rutile germania (#136), Zn_Ge, charge -2, atom: Ge with 6 O at 1.81 to 1.93 Å, 2.8 Å from the defect / r²SCAN / ground-state q_Bader(Ge) 2.59 e / Bader charge difference Δq of Ge (defective minus pristine crystal) 0.01 e
bare Ge(100) in the p(2×2) buckled-dimer reconstruction, surface Ge atom (bonded to 3 Ge, and to O of the adsorbate; 0.5 Å below the adsorbate-free surface's top heavy atom) beside intact adsorbed MoO2Cl2, at a coverage of 0.78/nm² / r2SCAN on r2SCAN+rVV10 geometries / Bader atomic charge q(Ge) in the electronic ground state 0.39 e / q_Bader(Ge) with the core hole (hole charge included) 0.20 e